DFT results

We ran DFT (PBEsol) on Mg4Hf2Ti2P3N5 [P1] (remark: doubtful: the cell and its end members may not have kept one structure) and found that its E_mix (ref. Mg₂HfTiN₄ and Mg₂HfTiP₄, both P1̄) is 256.6 meV per atom.

When the (001) surface of Pd4Al [P213] (9.9 Å film) is calculated with EAM (force field), the γ_surf is 1.52 J/m².

We ran DFT (PBEsol) on LaPbSbO₆(112̄0) surface [P312] (5.5 Å thick film) and found that its calculated lowest direct bandgap is 1.503 eV.

When the (001) surface of Sc2CrC2 [C2/m] (5.5 Å film) is calculated with hybrid DFT (HSE06), the vacuum work function is 3.02 eV.

When Ti₇AgC₈ [Fmmm] (dopants close together) is calculated with hybrid DFT (HSE06), the DOS within ~0.4 eV of E_F is 0.204 states/eV per atom.

When SrMg₂Pt(0 0 1) surface [Cmcm] (4.1 Å thick film) is calculated with PET-MAD-S 1.6 (machine-learned potential), the γ_surf is 0.74 J/m².

We ran DFT (PBEsol) on Ni₃InAl₂(1 1 0) surface [P4/mmm] (6.2 Å thick film) (remark: doubtful) and found that its DOS within ~0.2 eV of E_F is 0.567 states/eV per atom.

When the (110) surface of Sc3TiIr4 [P4/mmm] (6.6 Å film) is calculated with HISS, the calculated E_gap is 0.00 eV.

We ran HISS+SOC on Sc₄BBi₂(0 0 1) surface [I4/mmm] (22.4 Å thick film) and found that its calculated E_gap is 0.00 eV.

When a Sc-on-Nb substitution (site 3 of 7) in Ti₃Nb₁₃ [Amm2] (substitution level 1/26) is calculated with DFT (PBEsol), the substitution energy E_sub is 0.47 eV.

We ran DFT (r2SCAN) on a Hg-on-Ga substitution in full-Heusler FeCo₂Ga (substitution level 1/8) and found that its substitution energy E_sub is 2.60 eV.

We ran DFT (r2SCAN) on a neutral Pd-on-In antisite defect (next to 6 In, 6 Pd and 1 Pt) in PtPd₃In₄ [R3] (relative to the pure elements, supercell of 32 atoms) (remark: doubtful) and found that its formation enthalpy is 1.24 eV.